GaAl5N6 (P31m), (10-10) surface, 4.7 Å film
functional: PBE0@PBE
computed band gap: 3.84 eV

Sn3H, nanosheet
functional: PBE
computed band gap: 0.00 eV

Hf2TeSeS2, nanosheet
functional: r2SCAN
computed band gap: 0.93 eV

Mg2CrMoO8 (Amm2)
functional: PBEsol
computed band gap: 2.58 eV

BC8 C(001) slab, H-capped slab of thickness 6.7 Å
functional: PBE0@PBE
computed band gap: 4.12 eV
measured: bulk C (diamond, Fd-3m): band gap = 5.5 eV (300 K)

InI, nanosheet
functional: HSE06
computed band gap: 2.77 eV

Li2PdH2 (Fmmm)
functional: TPSS
computed band gap: 0.00 eV

Sc2AlBiO6 (R3)
functional: PBE
computed band gap: 2.97 eV

wolframite-type MgWO4 (P2/c)
functional: PBE
computed band gap: 3.33 eV
measured: band gap = 4.06 eV (wolframite, direct, optical absorption)

In2GaAl3P3As3 (Cm)
functional: r2SCAN
computed band gap: 1.75 eV

rhombohedral Bi(0001) slab (R-3m), 3.9 Å slab
functional: PBEsol+SOC
remark: doubtful: the gap is so narrow that the bands may be crossed or inverted
computed band gap: 0.10 eV
measured: bulk Bi (R-3m): smallest direct gap = 0.01 eV (0 K, L-point gap of a semimetal, indirect band overlap)

monoclinic InGaO3
functional: HSE06@PBE
computed band gap: 3.41 eV
measured: band gap = 3.3 eV (β-Ga2O3 type, approximate)